formation of the TaO(OH)2⁺/OH⁻ ion pair in electron collisions with free TaO(OH)3 molecules / PBE0-D3(BJ)//ωB97X-D3(BJ) (remark: not checked against measurements) / thermochemical threshold Eth(0 K) 11.55 eV
the gas-phase dissociative ionization e⁻ + Se(SiH3)Cl → Se(SiH3)⁺ + Cl + 2 e⁻ / B2GP-PLYP-D3(BJ)//ωB97X-D3(BJ) (remark: not checked against measurements) / thermochemical threshold Eth(0 K) 11.51 eV
gas-phase ion-pair formation e⁻ + AlMe2(OtBu) → AlMe(OtBu)⁺ + CH3⁻ + e⁻ / B2GP-PLYP-D3(BJ)//ωB97X-D3(BJ) (remark: not checked against measurements) / thermochemical threshold Eth(0 K) 9.62 eV
I⁻ formation from gas-phase MoI by electron attachment with loss of atomic Mo / B2GP-PLYP-D3(BJ)//ωB97X-D3(BJ) (remark: not checked against measurements) / thermochemical threshold Eth(0 K) -0.18 eV
reaction Mo(NH2)(g) + e⁻ → Mo⁺(g) + NH2⁻(g) + e⁻ / CCSD(T)//ωB97X-D3(BJ) (remark: not checked against measurements; a structure keeps a stray imaginary mode) / thermochemical threshold Eth(0 K) 9.06 eV
gas-phase dissociative ionization e⁻ + SiMe3(iBu) → SiMe3⁺ + iBu + 2 e⁻ / PBE0-D3(BJ)//ωB97X-D3(BJ) (remark: not checked against measurements) / thermochemical threshold Eth(0 K) 9.84 eV
dissociation of an isolated VOCl molecule into VCl and O⁻ upon capture of a free electron / B2GP-PLYP-D3(BJ)//ωB97X-D3(BJ) (remark: not checked against measurements) / thermochemical threshold Eth(0 K) 5.31 eV
EI fragmentation pathway AuCl + e⁻ → Au⁺ + Cl + 2e⁻ (gas phase) / PBE0-D3(BJ)//ωB97X-D3(BJ) (remark: not checked against measurements) / thermochemical threshold Eth(0 K) 12.19 eV
gas-phase dissociative electron attachment e⁻ + RhCp(CO)(SMe2) → Rh(CO)(SMe2) + Cp⁻ / PBE0-D3(BJ)//ωB97X-D3(BJ) (remark: not checked against measurements) / thermochemical threshold Eth(0 K) 1.59 eV
dissociative electron ionisation of an isolated HfCl2(OH)2 molecule giving neutral HfCl(OH)2, Cl⁺ and 2 outgoing electrons / PBE0-D3(BJ)//ωB97X-D3(BJ) (remark: not checked against measurements) / thermochemical threshold Eth(0 K) 18.23 eV
the gas-phase dissociative ionization e⁻ + WO2I2 → WO2I⁺ + I + 2 e⁻ / ωB97M-V//ωB97X-D3(BJ) (remark: not checked against measurements) / thermochemical threshold Eth(0 K) 12.29 eV
dissociation of an isolated IrOBr molecule into IrBr and O⁻ upon capture of a free electron / ωB97M-V//ωB97X-D3(BJ) (remark: not checked against measurements; unsure, as CCSD(T) disagrees) / thermochemical threshold Eth(0 K) 3.34 eV
dissociation of an isolated MoO3 molecule into MoO2 and O⁻ upon capture of a free electron / CCSD(T)//ωB97X-D3(BJ) (remark: not checked against measurements; some of this molecule's thresholds have a large triples correction) / thermochemical threshold Eth(0 K) 4.59 eV
gas-phase dissociative electron attachment e⁻ + YEtCl2 → YEtCl + Cl⁻ / B2GP-PLYP-D3(BJ)//ωB97X-D3(BJ) (remark: not checked against measurements) / thermochemical threshold Eth(0 K) 1.97 eV
the gas-phase dissociative ionization e⁻ + SiF2ClBr → SiFClBr + F⁺ + 2 e⁻ / CCSD(T)//ωB97X-D3(BJ) (remark: not checked against measurements) / thermochemical threshold Eth(0 K) 24.08 eV
the gas-phase dissociative ionization e⁻ + nPr → C2H4 + CH3⁺ + 2 e⁻, parent molecule: propyl radical / CCSD(T)//ωB97X-D3(BJ) (remark: not checked against measurements) / thermochemical threshold Eth(0 K) 10.75 eV
the gas-phase ion-pair formation e⁻ + Zn(acac) → Zn⁺ + acac⁻ + e⁻, acac: acetylacetonato / r2SCAN-D4//ωB97X-D3(BJ) (remark: not checked against measurements) / thermochemical threshold Eth(0 K) 8.58 eV
the gas-phase ion-pair formation e⁻ + Ga(C5Me5)Me → Ga(C5Me5)⁺ + CH3⁻ + e⁻ / B2GP-PLYP-D3(BJ)//ωB97X-D3(BJ) (remark: not checked against measurements; a structure keeps a stray imaginary mode) / thermochemical threshold Eth(0 K) 7.54 eV
the gas-phase dissociative ionization e⁻ + Ni(acac)2 → Ni(acac)⁺ + acac + 2 e⁻, acac: acetylacetonato / r2SCAN-D4//ωB97X-D3(BJ) (remark: not checked against measurements; a ground state's spin is unsure) / thermochemical threshold Eth(0 K) 11.21 eV
dipolar dissociation (DD) channel e⁻ + C2F5CN → F⁻ + [CF2CF2CN]⁺ + e⁻ (gas phase), parent molecule: pentafluoropropionitrile / CCSD(T)//ωB97X-D3(BJ) (remark: not checked against measurements) / thermochemical threshold Eth(0 K) 11.42 eV
gas-phase dissociative ionization e⁻ + TiCpH3 → TiH3 + Cp⁺ + 2 e⁻ / PBE0-D3(BJ)//ωB97X-D3(BJ) (remark: not checked against measurements) / thermochemical threshold Eth(0 K) 12.12 eV
dissociation of an isolated SiF2Cl molecule into SiF2 and Cl⁻ upon capture of a free electron / ωB97M-V//ωB97X-D3(BJ) (remark: not checked against measurements) / thermochemical threshold Eth(0 K) -1.12 eV
dissociative electron capture by RuF(NH2) in the gas phase giving RuF + NH2⁻ / B2GP-PLYP-D3(BJ)//ωB97X-D3(BJ) (remark: not checked against measurements) / thermochemical threshold Eth(0 K) 2.72 eV
the gas-phase ion-pair formation e⁻ + BF2(OH2) → BF(OH2)⁺ + F⁻ + e⁻ / CCSD(T)//ωB97X-D3(BJ) (remark: not checked against measurements) / thermochemical threshold Eth(0 K) 9.67 eV
gas-phase dissociative ionization e⁻ + Ta(OMe)2 → Ta(OMe)⁺ + OCH3 + 2 e⁻ / B2GP-PLYP-D3(BJ)//ωB97X-D3(BJ) (remark: not checked against measurements; a ground state's spin is unsure) / thermochemical threshold Eth(0 K) 12.11 eV
the gas-phase dissociative electron attachment e⁻ + BEt2Cl → BEtCl⁻ + C2H5 / ωB97M-V//ωB97X-D3(BJ) (remark: not checked against measurements) / thermochemical threshold Eth(0 K) 3.64 eV
gas-phase dissociative electron attachment e⁻ + GaCl2(OMe) → GaCl(OMe)⁻ + Cl / B2GP-PLYP-D3(BJ)//ωB97X-D3(BJ) (remark: not checked against measurements) / thermochemical threshold Eth(0 K) 1.55 eV
gas-phase dissociative electron attachment e⁻ + MgH(tBu) → MgH + tBu⁻ / ωB97M-V//ωB97X-D3(BJ) (remark: not checked against measurements) / thermochemical threshold Eth(0 K) 2.23 eV
gas-phase dissociative ionization e⁻ + Ir(hfac)(cod) → Ir(cod) + hfac⁺ (rearranged) + 2 e⁻, cod: 1,5-cyclooctadiene, hfac: hexafluoroacetylacetonato / PBE0-D3(BJ)//ωB97X-D3(BJ) (remark: not checked against measurements) / thermochemical threshold Eth(0 K) 15.43 eV
gas-phase dissociative ionization e⁻ + MoO(acac)2 → Mo(acac)2 + O⁺ + 2 e⁻, acac: acetylacetonato / r2SCAN-D4//ωB97X-D3(BJ) (remark: not checked against measurements) / thermochemical threshold Eth(0 K) 19.61 eV
gas-phase ion-pair formation e⁻ + MoMeCl4 → MoMeCl3⁺ + Cl⁻ + e⁻ / r2SCAN-D4//ωB97X-D3(BJ) (remark: not checked against measurements) / thermochemical threshold Eth(0 K) 6.98 eV
dipolar dissociation (DD) channel e⁻ + OsF2 → F⁻ + [OsF]⁺ + e⁻ (gas phase) / PBE0-D3(BJ)//ωB97X-D3(BJ) (remark: not checked against measurements) / thermochemical threshold Eth(0 K) 10.81 eV